First-principles data

Crystal & Symmetry & Theory & Calculated smallest direct gap [eV] \\
\hline
B2NP & Amm2 & HSE06@PBE & 1.913 \\